transition-state theory on ωB97M-V//r²SCAN+rVV10 run on methylated a-SiO2 slab modeling SiOCH, bearing 2.8 Si-CH3 groups and 1.4 OH groups per nm², reaction O-H* + AsH3 → O-AsH2* + H2, 10 Pa gas pressure, 1.45 nm² cell (remark: r2SCAN+rVV10 missed its lab check on sticking probabilities; one patch of a glass that a learned potential made; the slab may have a lower form) finished: Arrhenius activation energy for reaction from the adsorbed state (250 °C) = 2.71 eV, log k (base 10, k in s⁻¹) for the surface reaction from the adsorbed state at 250 °C = -15.2, log10 of the reverse rate constant in s⁻¹ at 250 °C = -11.1, log10 of the reaction probability per surface collision at 250 °C = -26.8